Crystal; System; Theory; Remark; Segregation energy vs. lowest-energy bulk site in Cu (E_seg < 0: bound) [eV]
high-Σ asymmetric grain boundary in fcc Cu (Σ75, 52.2°, planes (3 -4 0)/(2 -11 10)) with interstitial C; 70 sites prescreened with a machine-learned potential, this one at rank 10 from the most stable, 1.04 solute atoms per square nanometre; DFT (r2SCAN); not checked against measurements; -0.68